Compound & Space group & System & Theory & Remark & Result \\
\hline
ZnAg$_{2}$SiO$_{4}$ & Pc & Re$_{\mathrm{Zn}}$, 1 in 4 & DFT (r2SCAN) & doubtful: two programs disagree under PBEsol & total magnetic moment per cell 3 μ_B; highest spin moment of any atom 1.609 μ_B \\
PdCs$_{2}$H$_{2}$ & Pnnm & neutral V$_{\mathrm{H}}$, 30-atom cell & BLYP & - & total magnetic moment per cell 1 μ_B; highest spin moment of any atom 0.467 μ_B \\
barite-type CrBaO$_{4}$ & - & vanadium substituting for Cr, 1 in 8 & r2SCAN+rVV10 & - & total magnetic moment per cell 1 μ_B; highest spin moment of any atom 0.694 μ_B \\
InSc$_{3}$S$_{6}$ & R3 & As$_{\mathrm{S}}$ (site 2 of 2), 4.17% As & DFT (LDA) & - & total magnetic moment per cell 1 μ_B; highest spin moment of any atom 0.639 μ_B \\
scheelite-type WBaO$_{4}$ & - & Ce$_{\mathrm{W}}$, 1 in 4 & TASK & - & total magnetic moment per cell 1.999 μ_B; highest spin moment of any atom 0.431 μ_B \\
U$_{3}$Sb$_{4}$ & I$\bar{4}$3d & Ge$_{\mathrm{Sb}}$, 12.5% Ge & DFT (PBEsol) & - & total magnetic moment per cell 11.02 μ_B; highest spin moment of any atom 1.731 μ_B \\
HfGeO$_{4}$ & C2/c & Bi$_{\mathrm{Hf}}$, 1 in 4 & mBJ & - & total magnetic moment per cell 1 μ_B; highest spin moment of any atom 0.180 μ_B \\
HfO$_{2}$ & P4$_{2}$/nmc & vanadium substituting for Hf, 6.25% V & vdW-DF-cx & - & total magnetic moment per cell 1 μ_B; highest spin moment of any atom 0.910 μ_B \\
Al$_{2}$ZnO$_{4}$ spinel & Fd$\bar{3}$m & Au$_{\mathrm{Al}}$, 1 in 16 & optB86b-vdW & - & total magnetic moment per cell 1.999 μ_B; highest spin moment of any atom 0.851 μ_B \\
Ga$_{2}$Mg$_{2}$S$_{5}$ & P$\bar{3}$m1 & neutral V$_{\mathrm{Ga}}$, 36-atom cell & PBEsol+SOC & - & total magnetic moment per cell 2.996 μ_B; highest spin moment of any atom 0.897 μ_B; magnitude of the largest atomic orbital magnetic moment 0.003 μ_B \\
keatite (SiO$_{2}$) & - & Ag$_{\mathrm{Si}}$ (site 1 of 2), 1 in 12 & vdW-DF-C09 & - & total magnetic moment per cell 1 μ_B; highest spin moment of any atom 0.203 μ_B \\
CoS$_{2}$O$_{6}$F$_{2}$ & P$\bar{3}$ & neutral V$_{\mathrm{F}}$, 33-atom cell & LDA+U & - & total magnetic moment per cell 10 μ_B; highest spin moment of any atom 2.740 μ_B \\
In8P3As5 & P3m1 & neutral As vacancy (site 4 of 5), 48-atom cell & PBEsol+D3(BJ) & doubtful & total magnetic moment per cell 0.334 μ_B; highest spin moment of any atom 0.033 μ_B \\
Sn$_{4}$Ge$_{5}$Si$_{7}$ & P3m1 & neutral V$_{\mathrm{Ge}}$ (site 5 of 5), 48-atom cell & r2SCAN+rVV10 & doubtful: the moment doesn't fit the electron count, so bands are partly filled on this k-mesh & total magnetic moment per cell 0.889 μ_B; highest spin moment of any atom 0.193 μ_B \\
LiAlSe2 & I-42d & Ge substituting for Al, 10% Ge & mTASK & - & total magnetic moment per cell 0.983 μ_B; highest spin moment of any atom 0.203 μ_B \\
β-Sr$_{2}$SiO$_{4}$ & P2$_{1}$/c & Na$_{\mathrm{Sr}}$ (8-fold site), 1 in 8 & DFT (r2SCAN) & - & total magnetic moment per cell 0.999 μ_B; highest spin moment of any atom 0.386 μ_B \\
Mg3Y2Cu & R-3m & Fe substituting for Cu, 1 in 4 & DFT (PBEsol) & doubtful & total magnetic moment per cell 2.174 μ_B \\
tetragonal ADA (H$_{6}$AsNO$_{4}$) & - & S$_{\mathrm{N}}$, 1 in 4 & DD-r2SCANH & - & total magnetic moment per cell 1 μ_B \\
V$_{2}$CaO$_{6}$ & C2/m & In$_{\mathrm{V}}$, 1 in 6 & AM05+U & - & total magnetic moment per cell 1.999 μ_B; highest spin moment of any atom 0.701 μ_B \\
PtNiSr$_{3}$O$_{6}$ & R$\bar{3}$c & neutral F$_{\mathrm{i}}$, 44-atom cell & r2SCAN+rVV10 & - & total magnetic moment per cell 9 μ_B; highest spin moment of any atom 1.718 μ_B \\
CaCs$_{2}$Se$_{2}$ & C2/c & P$_{\mathrm{Se}}$, 1 in 12 & DFT (r2SCAN) & - & total magnetic moment per cell 1 μ_B \\
kesterite Cu2ZnSnSe4 & I-4 & I substituting for Se, 1 in 20 & WC & doubtful & total magnetic moment per cell 0.217 μ_B; highest spin moment of any atom 0.034 μ_B \\
Sb2Se2Te & R3m & Re substituting for Sb (next to 6 Se), 25% Re & rVV10 & doubtful & total magnetic moment per cell 0.123 μ_B; highest spin moment of any atom 0.092 μ_B \\
TiS2I2 & - & Cl substituting for S (site 1 of 2) in a sheet, 1 in 12 & vdW-DF-C09 & - & total magnetic moment per cell 1 μ_B; highest spin moment of any atom 0.344 μ_B \\